First-principles data

Within HSE12s, the (110) facet of orthorhombic ytterbium bromide (YbBr₂) (Pbcn, #60) (10.1 Å thick layer) is found to have a computed VBM–CBM gap of 4.06 eV.

The (010) surface of Sn5Se5S (C2/m) (8.7 Å film) was studied in PET-OMAD-S (machine-learned potential), where its γ_surf equals 0.27 J/m².

Within MACE-MPA-0 (machine-learned potential), monoclinic In₃Al₂PSb₄ (Cm, #8) is found to have a lowest zone-center optical phonon frequency (negative if imaginary) of 39.56 cm-1.

The (100) surface of TaWMo4 (Cmmm) (6.7 Å film) was studied in r²SCAN, where its density of states N(E) averaged over approximately EF ± 0.2 eV equals 1.013 states/eV per atom.

RbSc5Se8 (C2/m) was studied in SOGGA (remark: doubtful), where its effective mass of electrons equals 0.60 mₑ.

A neutral vacant O site (VO) (site 1 of 4) in triclinic potassium bismuth oxide (K₃BiO₄) (P1̄, #2) (supercell of 32 atoms) was studied in HSE, where its computed largest energy gap near the Fermi level equals 2.075 eV and its computed energy separation between the highest filled and lowest empty states equals 2.075 eV.

Within HSE, the (112̄0) facet of rhombohedral zirconium tantalum molybdenum carbide (Zr₂TaMoC₄) (R3m, #160) (6.4 Å thick layer) is found to have a computed VBM–CBM gap of 0.00 eV.

The (100) surface of IrAl3 (P42/mnm) (16.3 Å film) was studied in r²SCAN, where its density of states N(E) averaged over approximately EF ± 0.2 eV equals 0.328 states/eV per atom.

Within MACE-MPA-0 (machine-learned potential), Nb-site Sb (SbNb) in palmierite-type Ba₃Nb₂O₈ (R3̄m, #166) (substituted fraction x = 1/4) is found to have a substitution energy E_sub of 4.72 eV.

Within r²SCAN, orthorhombic scandium bismuth oxide (ScBiO₃) (Pnma, #62) is found to have an E_form of -2.54 eV atom⁻¹.

Within r2SCAN+D3(BJ), Pt5Se8Te2 (P-3m1) is found to have a unit cell dimension a of 3.800 Å and a c-axis length of 25.83 Å.

a tetragonal intermetallic Sc₅CuZn₄(101) slab (P4/mmm, #123) (9.6 Å thick layer) was studied in GGA-PBEsol, where its density of states N(E) averaged over approximately EF ± 0.2 eV equals 1.030 states/eV per atom.